Calculated properties

## t-HfO$_{2}$:Be (P42/nmc) with 9.38% Be on the cation sublattice and 4.69% charge-compensating V_O on the O sublattice, fully relaxed, single Hf$_{29}$Be$_{3}$O$_{61}$ SQS
r²SCAN+rVV10 results
remark: the tetragonal cell is distorted, and is tetragonal only on average
mean Z* of Be: 1.96 e
mean Z* of Hf: 5.10 e
mean Z* of O: -2.52 e